First-principles data

Calculations on gaseous ZnMe(NSi2H6) (name: (disilylamido)(methyl)zinc) with binary-encounter-Bethe (BEB) theory on G0W0 levels//ωB97X-D3(BJ) (remark: not checked against measurements) yield a total electron impact ionisation cross-section at 10 eV of 0.0437 Å², a total electron impact ionisation cross-section at 12 eV of 0.497 Å², a total electron impact ionisation cross-section at 15 eV of 2.52 Å², a total electron impact ionisation cross-section at 20 eV of 6.36 Å², a total electron impact ionisation cross-section at 30 eV of 11.6 Å² and a total electron impact ionisation cross-section at 50 eV of 15.5 Å².

Calculations on La-doped polar orthorhombic HfO₂ (Pca2₁) with La on 12.5% of cation sites and charge-compensating vacancies on 3.12% of O sites (epitaxially strained to the (001) plane of the polar phase at 0% biaxial strain, in its own lowest-energy orientation, single Hf₂₈La₄O₆₂ SQS) with HSE06 on r2SCAN+rVV10 geometries (remark: not checked against measurements) yield a relative energy with respect to the ferroelectric Pca2_1 film of 0.0 meV per formula unit.

With r2SCAN on HSE06 geometries, we obtain for a substitutional aluminum impurity at the silicon site next to a substitutional boron impurity at the silicon site in 4H-silicon carbide (space group P6₃mc) (4H polytype, charge -1, spin 1/2, on the hexagonal site of Si and the quasi-cubic site of Si, about Cs symmetry, nucleus: C with 4 Si at 1.88 to 1.89 Å, 2.95 Å from the atom with the most spin) an atomic spin population (Voronoi partitioning) of 0.037 electrons.

Calculations on polar orthorhombic (Pca21) HfO2 with Al on 6.25% of the cation sites and Nb on 6.25% of the cation sites ((001) film at 0% biaxial strain, one quasi-random Hf28Al2Nb2O64 cell, uniform polarization reversal with the polar and spacer layers swapping roles) with r2SCAN (remark: not checked against measurements) yield a switching barrier Eb of 33.6 meV per formula unit, a reaction energy of polarization switching, E_final − E_initial, without dopant rearrangement of 9.0 meV per formula unit and a Ps = ΔP/2 along the c axis of 46.0 μC/cm2.

With r2SCAN ΔSCF on r2SCAN+rVV10 geometries, we obtain for a surface Zn atom (bonded to 4 O; 1.3 Å below the adsorbate-free surface's top heavy atom; Zn-O 1.97 to 2.08 Å; one of 2 alike) beside reacted SiH4 (split into SiH3 (on O) and H (on Zn)) on hydroxylated wurtzite ZnO(0001) (5.6 bridging OH/nm²) (coverage = 0.92/nm2) (remark: its lab check passed, but had no case like this; the slab has an unscreened polarization field; other products may be lower) a final-state (screening) contribution to the Zn 2p3/2 binding energy shift from the substrate line of 0.24 eV.

Calculations on an O atom (bonded to 3 In; 3.57 Å from the defect) at interstitial H (charge +1; as a hydroxyl; nearest metals In at 2.8 Å, In at 2.9 Å, In at 2.9 Å, In at 3.0 Å and In at 3.0 Å) in amorphous phase of In-Ga-Zn-O with 10:1:1 cation stoichiometry with LAK on r2SCAN geometries (remark: such values missed their lab check; a learned potential made the glass; includes a lasting rearrangement of the glass) yield a ¹⁷O QCC (C_Q) of 4.46 MHz.

With RPBE//rev-vdW-DF2, we obtain for the reaction CoH* + H* → Co* + H2* on Co/Si-terminated CoSi2(110) (remark: this method puts whole depositions too far uphill) an energy change of the surface reaction, each species adsorbed on its own of -0.08 eV.

With r2SCAN + T-matrix and Boltzmann transport, we obtain for a substitutional aluminum impurity at the silicon site in β-silicon nitride (charge q = 0, spin moment 1 μB, n_def = 1×10²⁰ cm⁻³, orientationally averaged) (remark: this method missed its lab check; leaves out scattering by the defect's spin or reorientation; this method makes the pure crystal's conductivity far too high; sensitive to a small gap between the defect's levels) a phonon thermal conductivity at 200 K of 187 W/m·K, a phonon thermal conductivity at 400 K of 93.1 W/m·K and a phonon thermal conductivity at 600 K of 62.4 W/m·K.

With PW6B95-D3(BJ)//ωB97X-D3(BJ), we obtain for the vapor-phase conversion of HfI₄ and SiCl₄ into HfClI₃ and SiCl₃I by exchange of ligands (remark: not checked against measurements) a ΔH‡(298 K) relative to separated reactants on the singlet surface of 90.4 kJ mol⁻¹.

With RPBE//r2SCAN+rVV10, we obtain for a neutral Sb atom on Si's site in clean Si(001)-(2×1) with a top layer of Ge (lateral cell area of 2.36 nm²) (remark: r2SCAN+rVV10 missed its lab check; may include the trapping of the dopant's carrier; the reference's carrier lies at the surface, so it depends on that one's depth) a ΔE_seg (L9 → L2), <0 favourable of -0.74 eV.

Calculations on the conversion of one adsorbed N₂H₄ to 2 adsorbed NH₂ species on the ruthenium (0001) surface precovered by CO at an areal density of 9.8 per nm² (lateral cell area: 1.02 nm²) with r2SCAN+rVV10//rev-vdW-DF2 (remark: the same calculation in rev-vdW-DF2 missed its lab check on clean surfaces' barriers) yield a transition-state energy relative to the adsorbed reactant of 0.91 eV, a reverse activation barrier from the separately adsorbed products of 2.06 eV and a ΔΔE_TS (covered − clean, each vs. gas phase) of -0.08 eV.

With r2SCAN, we obtain for cobalt impurity atoms dissolved in hexagonal niobium disilicide (space group P6₂22) (element-rich limits at μi = μi(pure element) or where a vacancy formation energy reaches zero, other compounds neglected) (remark: this method missed its lab check; this route is in doubt) a Q (V_Nb mechanism, equilibrium, Nb-rich, from the most stable site) of 10.25 eV and an equilibrium Ea for Nb-vacancy-assisted diffusion from the ground-state site, Si-rich of 6.76 eV.

With HSE06+D3(BJ)//r2SCAN+rVV10, we obtain for Pd_2 supported on non-terminated Si(100) with a p(2×2) buckled-dimer structure (not reacted with the substrate) (remark: the same calculation in r2SCAN+rVV10 missed its lab check; an atom lies within the surface) a heaped or upright form energy, taken relative to the flat-lying form of 0.77 eV.

With PBEsol on r2SCAN geometries, we obtain for In migration by the vacancy mechanism in W2C (space group P-31m) (on W's site, paired with a vacancy of W) (remark: not checked against measurements; activation energies built on it missed their lab check) an in-plane migration barrier, (001) plane of 3.74 eV, an upper bound on the 3D migration barrier of 3.92 eV and a highest saddle-point energy for solute jumps, relative to the most stable solute–vacancy pair of 3.74 eV.

With LAK ΔSCF on r2SCAN geometries, we obtain for an In atom (neighbours O at 2.11, 2.14, 2.15, 2.27 and 2.35 Å; H at 1.93 Å; nearest metal In at 3.19 Å; 1.93 Å from the defect) at an O vacancy holding one H (charge +1; as H on metal; the missing O was bonded to 4 In; nearest metals In at 2.1 Å, In at 2.2 Å, In at 2.3 Å, In at 2.8 Å and In at 3.8 Å) in amorphous phase of In-Ga-Zn-O with 4:1:1 cation stoichiometry (remark: not checked against measurements; a learned potential made the glass; without the cell's charged background, about 0.2 eV higher per unit of positive charge) a XPS chemical shift ΔEb of the In 3d level relative to its mean in the defect-free film of 0.19 eV.

With optB88-vdW//rev-vdW-DF2, we obtain for the reaction (Cp)* → CHCHCHCHCH* on Ir(100) (remark: the same calculation in rev-vdW-DF2 missed its lab check) a transition-state energy relative to the adsorbed reactant of 0.99 eV.

With rev-vdW-DF2, we obtain for the band of the C-C stretch of CH3 bonded to C (mixed with the C-C stretch of CH2 bonded to C and Si; one mode per cell) at the reacting site after the step O-H* + Si(nPr)(OMe)3 → O-Si(nPr)(OMe)2* + MeOH on (101)-oriented alpha-cristobalite SiO₂ with 4.9 Q3 Si-OH surface sites per nm² (A_cell = 1.6 nm²) (remark: not checked against measurements; the product may have lower forms) an absolute IR intensity A per cell (E-field perpendicular to the surface) of 0.5 km/mol.

With ωB97X-D3(BJ), we obtain for gaseous Ni(CH2CHCH2)(CH3CH2O) a dipole moment μ of 2.72 D.

With r2SCAN ΔSCF on r2SCAN+rVV10 geometries, we obtain for an O atom (in C5H7O2; bonded to C, and to Al of the surface; accepting an H bond from O; one of 2 alike) of reacted acetylacetone (enol) (split into C5H7O2 (on Al) and H (on O)) on clean α-Al₂O₃(11̄02) surface (coverage = 0.82/nm2) (remark: not checked against measurements; other products may be lower) a core-level shift (CLS) of O 1s with respect to O bound to C in the free acetylacetone molecule of -0.22 eV, an initial-state part of the O 1s shift (relative to O bonded to C in gaseous Hacac) of 0.58 eV and a core-hole screening contribution to the O 1s shift relative to O bonded to C in gaseous pentane-2,4-dione of -0.80 eV.

Calculations on Mn on Ti's site in rutile TiO2 (space group P42/mnm) (charge 0, spin 3/2, about D2h symmetry, nucleus: Ti with 6 O at 1.92 to 2.00 Å, 3.56 Å from the atom with the most spin, mean of 4 alike) with HSE06 (remark: hardly checked against measurements for such a metal) yield an isotropic hyperfine parameter a for ⁴⁷Ti of -0.29 MHz and a dipolar hyperfine constant T for ⁴⁷Ti (A∥ = a_iso + 2T) of -0.12 MHz.

With r2SCAN, we obtain for a substitutional indium impurity at the tin site next to a substitutional nitrogen impurity at the oxygen site in rutile tin dioxide (charge +3, C1 symmetry, local vibrational mode: the highest of 2 found about its light atoms) a fractional contribution of the defect's nitrogen atom to the kinetic energy of the mode of 0.54, a modal KE fraction (O neighbour, 1.35 Å from defect N) of 0.34, a modal KE fraction (O neighbour, 1.38 Å from defect N) of 0.12 and an inclination to the c axis of the motion of the nitrogen atom in the defect of 53 deg.

With r2SCAN+rVV10, we obtain for a surface S atom (bonded to Zn, and to W of the adsorbate; accepting 2 H bonds from S; 0.2 Å below the adsorbate-free surface's top heavy atom) beside the adsorbed product of the step S-H* + WF6 → S-WF5* + HF on zinc-blende ZnS(110) with 1 H₂S per top Zn (⅓ dissociated into SH and H) (coverage = 0.82/nm2) (remark: the surface is metastable, as it has a lower form; the product may have lower forms) a S–Zn bond length of 2.35 Å, a length of the S-W bond to the adsorbed species of 2.26 Å and a shortest accepted hydrogen-bond distance r(H···A) with S as donor of 2.48 Å.

Calculations on V_C near the nitrided SiO₂/4H-SiC interface on the polar faces (0.8 Å into the 4H-SiC from interface 2, the C face, (000-1), of 4H-SiC against nitrided SiO2, at a site bonded to 1 O + 3 Si) with r2SCAN (remark: one site in one model; a metastable level in HSE06; the same calculation in HSE06 missed its lab check) yield an E(+1/0) − EV in terms of the 4H-SiC valence band edge of 0.44 eV.

Calculations on a freestanding nanowire (growth direction [100], diameter 0.59 nm) of cubic nickel (space group Fm3̄m) (9 atoms per unit cell, T = 300 K, transport along the wire axis, projected onto atomic spheres) with PBEsol (remark: very sensitive to the Fermi level) yield a ballistic conductance fraction at undercoordinated sites of 89.0 %.